r2SCAN predicts that Ca2Pt9Ga6 (space group P6/mmm) has a ρλ product along the least favorable axis of 27.1 ×10⁻¹⁶ Ω m². r2SCAN predicts that Li7AuN2 (space group Cmmm) has an Au 5d orbital occupancy per atom of 9.9, an Au 5d-band center vs. VBM (occupied states) of -3.54 eV, a N 2p orbital occupancy per atom of 4.9 and a N 2p-band center vs. VBM (occupied states) of -0.90 eV.